First-principles data

Q: What does DFT-HSE06 give for Ca2GaTcO6 (P21/c)?
A: The calculated bandgap energy is 1.12 eV.

Q: What does GW (G0W0 from r2SCAN) give for Sr6SnO8 (Fm-3m)?
A: The calculated bandgap energy is 4.62 eV.

Task: estimate the r2SCAN+rVV10 result for Tl3PbPu2Te6 (C2/m).
Answer: calculated bandgap energy 0.00 eV

Q: What does DFT-HSE06 give for Ba2VO4 (P21/c)?
A: The calculated bandgap energy is 2.71 eV.

Q: What does DFT-HSE06 give for Ba2P7Br (P21/m)?
A: The calculated bandgap energy is 2.17 eV.

Q: What does DFT-HSE06 give for ordered PbTe0.8Se0.2 (I4/mmm)?
A: The calculated bandgap energy is 0.86 eV.

Task: estimate the DFT-HSE06 result for LiBaNpN3 (Cmcm).
Answer: calculated bandgap energy 2.41 eV

Q: What does DFT-HSE06 give for Mn11Ta4O21 (P-3c1)?
A: The calculated bandgap energy is 3.78 eV.

Q: What does DFT-r2SCAN give for Na3USn2S6 (C2/m)?
A: The calculated bandgap energy is 0.98 eV.

Task: estimate the DFT-HSE06 result for C13H7ClN2O2 (P-1).
Answer: calculated bandgap energy 3.46 eV

Task: estimate the DFT-r2SCAN result for Bi6CdO4(PO4)4 (P-1).
Answer: calculated bandgap energy 4.09 eV

Task: estimate the DFT-r2SCAN result for Au8Al2Ge (C2/m).
Answer: calculated bandgap energy 0.00 eV